First-principles data

* amorphous Al2O3 between TiN(001) electrodes with 5.2 more O per nm², O atom (bonded to 1 H at 1.00 Å and 3 Al at 1.91 to 2.09 Å; bonded to the added H; 3.5 Å into the amorphous Al2O3 from the electrode's outer plane) at interstitial H (2.5 Å into the amorphous Al2O3 from the electrode's outer plane) in a stack: r2SCAN meta-GGA (remark: one small model of the interface; the stack has a lower, rebuilt form) Bader charge of O (ground state) -1.54 e, gain of electrons on the atom with a core hole (in the bands within about 1 eV of the Fermi level) 0.00
* HF/MgO(100) (0.7 molecules nm⁻² adsorbed on the clean surface), surface area of 1.41 nm² per cell: r2SCAN+rVV10 (remark: from a provisional projection) mean F-Mg ICOHP (added F bonded to 1 Mg) -1.32 eV, mean F-Mg bond order ICOBI (added F bonded to 1 Mg) 0.12
* N in place of O at the 180° domain wall on (100) in polar orthorhombic (Pca21) HfO2, with the tetragonal pattern reversed and the polar layers in register, charge -1, defect at (0.25, 0.25, 0.25) of the non-polar parent's cell, 4-fold O site, one defect per 51 Å² of wall: HSE06 on r2SCAN+rVV10 geometries (remark: not checked against measurements; uncorrected for its images' field, which can attract the wall) binding energy to the wall (positive if they attract) -0.008 eV, size of its energy difference between the two domains 0.002 eV
* amorphous InGaZnO4 generated with a cooling rate of 270 K/ps, In atom (bonded to 5 O; 3.65 Å from the defect) at interstitial H (charge -1; as a hydroxyl; nearest metals Ga at 2.5 Å, Zn at 2.6 Å, Ga at 2.6 Å, In at 2.8 Å and Ga at 3.0 Å): HSE06 on r2SCAN geometries (remark: such values missed their lab check, which had only other elements; a learned potential made the glass; metals trap two of the electrons, and in HSE06 such forms are almost never as stable as charge +1; includes a lasting rearrangement of the glass) quadrupole coupling C_Q of ¹¹⁵In 182 MHz
* amorphous In-Ga-Zn oxide (In:Ga:Zn = 5:1:6), O atom (neighbours Ga at 1.86 Å (which has 4 O), Zn at 1.99 Å (4 O), Zn at 1.99 Å (4 O), In at 2.24 Å (6 O)), defect-free, quenched sample 3, 1 eV broadening, energy scale calibrated to ZnO's measured peak: r2SCAN with a full core hole (remark: not checked against measurements; a learned potential made the glass) peak cross-section of the O K-edge absorption (1st of 3 peaks) 0.97 Mb, peak cross-section of the O K-edge absorption (2nd of 3 peaks) 0.91 Mb, peak cross-section of the O K-edge absorption (3rd of 3 peaks) 0.42 Mb
* bare W(110), reaction Hf(NMe2)4 → C8H23HfN4* + H* (by C-H scission; Hf(NMe2)4 = tetrakis(dimethylamido)hafnium) at a full inhibitor layer of butanethiol (bound by BuSH → C4H9* + S* + ½ H2; 2.7 per nm²), less one molecule per cell,, 1.48 nm² cell, gas at 10 Pa: transition-state theory on optB88-vdW//r2SCAN+rVV10 (remark: not checked against measurements; an unconfirmed saddle; with estimated vibrations) Arrhenius activation energy of the reaction from the adsorbed state (250 °C) 0.61 eV, log10 of the rate constant of the reaction from the adsorbed state in s⁻¹ (250 °C) 7.2, log10 of the reverse rate constant in s⁻¹ (250 °C) 7.8, log10 of the reaction probability per collision (250 °C) -2.8
* gaseous TiF4(NMe3), name: tetrafluoro(trimethylamine)titanium: PBE0-D3(BJ)//ωB97X-D3(BJ) (remark: not checked against measurements) vertical ionization energy 10.43 eV, adiabatic ionization energy (the cation is in loosely held pieces) 8.31 eV, vertical electron affinity 0.31 eV, adiabatic electron affinity 1.07 eV, anion vertical detachment energy 1.88 eV
* substitutional F at the O site in an amorphous HfO2 stack between TiN(001) electrodes, distance to the outermost electrode plane 8.5 Å, interface 1, in am-HfO2, coordination 3 Hf, sheet density 8.6×10¹³ cm⁻²: LAK (remark: one site in one model) charge state at the electrode's Fermi level 1 e, number of Bader electrons that the electrode gains from the defect 0.43, Bader charge of the F atom -0.83 e
* Ni single atom on defective free-standing 1H-WS2 monolayer with one missing W atom, landing site, 80 atoms in the sheet supercell: HSE06+rVV10 on r2SCAN+rVV10 geometries highest filled level relative to the vacuum (on the atom's side) -5.75 eV, lowest empty level relative to the vacuum (on the atom's side) -4.73 eV
* TiSi2 in Fddd, La on Si's site, rich limits set by the pure elements or spontaneous vacancies, ignoring other compounds: RPBE on r2SCAN geometries (remark: not checked against measurements; may not be converged with the cell's size) solution energy (Ti-rich, La from bulk La) 2.38 eV, solution energy (Si-rich, La from bulk La) 3.16 eV
* wurtzite AlN alloyed with Ca and Zr at 16.7% and 16.7% of the cation sites, respectively, (0001) growth plane, -2% biaxial strain, disorder represented by a single quasi-random Al32Ca8Zr8N48 supercell: r2SCAN meta-GGA (remark: not checked against measurements) longitudinal sound speed along c at open circuit 8.57 km/s
* adsorbed CH2NH on silicon-terminated MoSi2(10-11) (hexagonal polymorph): rev-vdW-DF2 zero-point energy change on adsorption 0.1 eV, net Bader charge on the adsorbate -1.28 e, work function change on adsorption (one adsorbate per 1.07 nm²) -0.53 eV, highest harmonic wavenumber of the adsorbate 3373 cm-1
* amorphous In-Ga-Zn oxide (In:Ga:Zn = 3:1:2), In atom (neighbours O at 2.08, 2.10, 2.20, 2.21, 2.26 and 2.38 Å; nearest metal Zn at 3.11 Å; 2.81 Å from the defect) at interstitial H (charge +1; as a hydroxyl; nearest metals Ga at 2.4 Å, In at 2.6 Å, In at 2.6 Å, Zn at 2.7 Å and In at 2.8 Å): r2SCAN meta-GGA (remark: not checked against measurements; a learned potential made the glass; without the cell's charged background, about 0.2 eV higher per unit of positive charge; with the core hole its sign may differ) initial-state In 1s binding-energy shift (relative to its element's mean in the defect-free film) 0.05 eV, initial-state In 1s binding-energy shift (relative to the same atom without the defect) 0.42 eV
* α-cristobalite SiO2(101) with 4.9 single silanols per nm², etch step (*CH2)2(*O)SiF + HF(g) + HF(g) → (*CH2)(*O)SiF2 + *CH3 + HF(g) (HF breaking the Si-C back bond, with a second HF as the proton's relay; CH2 in place of two of the site's O neighbours), 1.63 nm² cell: HSE06-D3(BJ)//r2SCAN+rVV10 (remark: not checked against measurements) co-adsorption energy of both molecules before reaction (negative if bound) -1.16 eV, reaction energy (from the separated reactants to the separated products) -0.83 eV, reaction energy (from the separated reactants to the adsorbed products, before desorption) -1.20 eV, desorption energy of the gaseous product 0.37 eV
* tungsten–mercury neutral-atom pair in isolation, lowest electronic state found, positive when Hg carries the partial positive charge: scalar-relativistic r2SCAN dipole moment (0.45 Å apart) -1.94 D, dipole moment (0.5 Å apart) -2.15 D, dipole moment (0.6 Å apart) -3.74 D, dipole moment (0.7 Å apart) -4.93 D, dipole moment (0.8 Å apart) -0.57 D, dipole moment (0.9 Å apart) -0.34 D
* non-crystalline Si3N4 with 4.3 surface NH2 and 4.3 surface NH per square nanometer, reaction Ru(tmm)(CO)3 → Ru(tmm)(CO)2* + CO (Ru(tmm)(CO)3 = tricarbonyl(trimethylenemethane)ruthenium) at a full inhibitor layer of benzotriazole (bound by benzotriazole + NH2* → C6H4N3* + NH3; 3.4 per nm²), less one molecule per cell,, A = 1.16 nm² per cell: r2SCAN+rVV10 (remark: not checked against measurements; an unconfirmed saddle; its edge-sharing tetrahedra may be unusually reactive; one patch of a glass that a learned potential made; the slab has a lower form) transition-state energy (relative to the separated reactants) 1.18 eV, activation barrier (from the adsorbed state) 1.92 eV, shift of the transition-state energy by the inhibitor (inhibited less uninhibited surface, each at its best site) 0.26 eV
* gas-phase electron-impact dissociative ionization MoHCl3 + e⁻ → Cl⁺ + MoHCl2 + 2e⁻: B2GP-PLYP-D3(BJ)//ωB97X-D3(BJ) (remark: not checked against measurements) thermochemical threshold energy at 0 K 16.84 eV
* the aqueous cleavage of the Si-N bond of Si(OH)3-N(SiH3)2 (a cluster model of silicon nitride) by H2PO4⁻, 3 further explicit waters, etchant at 1 mol/L, associative path: ωB97M-V/SMD//B3LYP-D4 (remark: this method missed its lab check) electronic energy of the product complex relative to the separated reactants -78.2 kJ/mol
* Si(111), with one H on each top Si atom, etch step (*Si)SiH3 + HF(g) + H2O(g) → *SiH + H2O(g) + SiH3F(g) (HF breaking the last Si-Si back bond, with H2O as the proton's relay), 1.15 nm² cell: transition-state theory on HSE06-D3(BJ)//r2SCAN+rVV10 with a CCSD(T) cluster correction (remark: r2SCAN+rVV10 missed its lab check on barriers) log10 of the rate constant of crossing the barrier in s⁻¹ (from the adsorbed state, 25 °C) -16.2, log10 of the rate constant of crossing the barrier in s⁻¹ (from the adsorbed state, 250 °C) -5.4, log10 of the rate constant of crossing the barrier in s⁻¹ (from the adsorbed state, 600 °C) 0.2
* aqueous half-reaction [Cu(NH3)(H2O)4]²⁺ + e⁻ ⇌ [Cu(NH3)(H2O)2]⁺ + 2 H2O: r2SCAN-D4/SMD//B3LYP-D4 with 12 explicit outer waters (remark: the method's mean absolute error on like measurements is 0.30 V) standard reduction potential vs SHE 0.04 V
* (2×2) phase of fcc-site O on Ir(111) at 1/4 ML coverage, O atom (in C10H10Co2O4; bonded to C; O-C 1.15 Å; one of 2 alike) of reacted dicobalt hexacarbonyl tert-butylacetylene (split into C10H10Co2O4 (on Ir), CO (on Ir and O) and CO2 (with O from the slab, with no bond to the surface)), surface coverage 0.98 nm⁻²: r2SCAN ΔSCF on r2SCAN+rVV10 geometries (remark: its lab check passed, but had no case like this; other products may be lower) core-level O 1s binding energy (from the Fermi level, calibrated to one measured line) 531.95 eV
* amorphous Al2O3 with 7.2×10¹⁴ OH/cm², full inhibitor layer of butanal (bound by butanal → C4H8O*), surface cell area 1.11 nm², 4.5 molecules nm⁻²: r2SCAN+rVV10 (remark: one patch of a glass that a learned potential made; some protons have moved; the slab has a lower form; this layer may not form) fraction of the surface covered by the molecules' van der Waals spheres 0.92, diameter of the widest opening 1.2 Å, mean height of the molecules' top atoms above the surface 4.8 Å
* surface reaction CH2OH_ads → CH2_ads + OH_ads over Mo(110): RPBE//rev-vdW-DF2 activation barrier from the adsorbed reactant 0.31 eV
* gas-phase dissociative electron attachment e⁻ + AlH(iPr) → Al(iPr) + H⁻: CCSD(T)//ωB97X-D3(BJ) (remark: not checked against measurements) thermochemical threshold energy at 0 K 1.24 eV
* Ni(111) (FM state) with In on one Ni site 2.0 Å deep: BEEF-vdW on rescaled rev-vdW-DF2 geometries (remark: the same calculation in rev-vdW-DF2 missed its lab check on pure metals) substitution energy (In taken from gaseous InH3 minus 3/2 H2, Ni returned to ferromagnetic solid Ni) -1.67 eV, segregation energy (from the like site 4.0 Å deep, negative if this site is favored) -0.05 eV
* acac adlayer/NiSi(111) (Ni/Si termination), 1.54 nm² cell, acac: acetylacetonate: optB88-vdW//rev-vdW-DF2 (remark: not checked against measurements) mean formation energy per adsorbate (0.6 per nm², against CH4(g), H2O(g) and H2(g)) 2.87 eV, mean formation energy per adsorbate (1.3 per nm², against CH4(g), H2O(g) and H2(g)) 2.77 eV, mean formation energy per adsorbate (1.9 per nm², against CH4(g), H2O(g) and H2(g)) 2.86 eV, mean formation energy per adsorbate (2.6 per nm², against CH4(g), H2O(g) and H2(g)) 2.93 eV
* MoSe2/WSe2/MoSe2 trilayer with a 3R-type lower interface and a 2H-type upper interface (AbA BcB CbC), stacking order: bottom → top, anions: uppercase, in-plane lattices: strained to match: HSE06 on r2SCAN+rVV10 geometries (remark: not checked against measurements) computed band gap 1.5 eV
* w-AlN, potassium-on-aluminum substitution: DD-RSH-CAM (remark: this charge state isn't settled) distance from the K atom to its nearest neighbour, N (charge +2) 2.33 Å, displacement of the K atom from the lattice site (charge +2) 0.02 Å, distance from the K atom to its nearest neighbour, N (charge +1) 2.32 Å, displacement of the K atom from the lattice site (charge +1) 0.08 Å, distance from the K atom to its nearest neighbour, N (charge -1) 2.29 Å, displacement of the K atom from the lattice site (charge -1) 0.19 Å
* interstitial Cl in amorphous In-Ga oxide (In:Ga = 3:1), at a site where it rests at charge -1 as a chloride ion, with Cl bonded to In at 2.58 Å, In at 2.63 Å, In at 2.69 Å, In at 2.95 Å, Fermi level at the conduction band minimum, against ½Cl2: HSE06 (relaxed in HSE06) (remark: a learned potential made the glass; not checked against measurements; one site in one model; includes a lasting rearrangement of the glass) formation energy (charge -1) -0.09 eV
* gas-phase dissociative ionization e⁻ + ZnMe(CH2Ph) → Zn(CH2Ph)⁺ + CH3 + 2 e⁻: B2GP-PLYP-D3(BJ)//ωB97X-D3(BJ) (remark: not checked against measurements) thermochemical threshold energy at 0 K 9.62 eV
* zinc-blende GaAs in F-43m, N on As's site, neutral, 1e20 defects/cm³: r2SCAN + T-matrix and Boltzmann transport (remark: this method missed its lab check) mean phonon-defect scattering rate (0.5 THz) 0.0093 ns⁻¹, mean phonon-defect scattering rate (1 THz) 0.19 ns⁻¹, mean phonon-defect scattering rate (1.5 THz) 1.7 ns⁻¹, mean phonon-defect scattering rate (2 THz) 12 ns⁻¹, mean phonon-defect scattering rate (3 THz) 76 ns⁻¹, mean phonon-defect scattering rate (4 THz) 18 ns⁻¹
* gaseous NbH3, name: niobium trihydride: CCSD(T)//ωB97X-D3(BJ) (remark: not checked against measurements; a structure keeps a stray imaginary mode) vertical ionization energy 8.26 eV, adiabatic ionization energy 7.99 eV, vertical electron affinity 1.24 eV, adiabatic electron affinity 1.38 eV